Simulation summary

## diamond (carbon), N_C center, charge 0, C3v symmetry
RPBE at r2SCAN's lattice results
mean separation of the defect's nitrogen atom from 3 neighbouring carbon atoms: 1.476 angstrom